Calculated properties

Formula; Symmetry; Functional; Bulk modulus K [GPa]
GdIr3Be2; P6/mmm; DFT (r2SCAN); 193